DFT results

crystal; space group; system; theory; result
PbF2; Fm-3m; +3% shear strain between [110] and [001]; PBE; "energy relative to the unstrained structure 1.020 meV atom⁻¹; shear stress component 0.603 GPa"
PtNiSi; P63/mmc; -; revPBE; atomic volume 13.0 Å³/atom
CrBi2S2Te2; -; sheet; PW91; theoretical energy band gap 0.00 eV
GeSi3O8; Cmmm; +1.6% biaxial strain in the (001) plane; PBEsol; "harmonic mean of the directional hole effective masses 1.301 m0; energy relative to the unstrained structure 5.838 meV atom⁻¹; ⟨σ_∥⟩ (tension positive) 6.808 GPa"